## BaGa2Se4 in Cccm, No. 66, negative charge carriers (e⁻)
r²SCAN+SOC results
maximum power factor divided by relaxation time at 900 K with a Seebeck coefficient magnitude of at least 100 μV/K: 17 ×10¹⁰ W/(m K² s)

## P21/m NbSe3(001) on C2/c LuNbO4(010)
r²SCAN+rVV10 with HSE06 band edges results
remark: this method failed a lab check: a barrier's change between two metals on one substrate
n-type barrier height: 2.00 eV
p-type barrier height: 3.19 eV

## Pbcn Mo2C(010) on F-43m CdS(110)
r²SCAN+rVV10 results
remark: this method failed a lab check: work of separation
work per unit area to separate the interface into two free surfaces: 1.79 J/m²

## 6H-Ba4Ta2O9 in P63/m, No. 176, Cl substitutional on O, Wyckoff 12i, x = 0.11, y = 0.36, z = 0.61, growth conditions giving the defect its lowest formation energy
r²SCAN with HSE06 band edges results
remark: further charges may be stable
formation energy at the VBM for charge state +1: -2.18 eV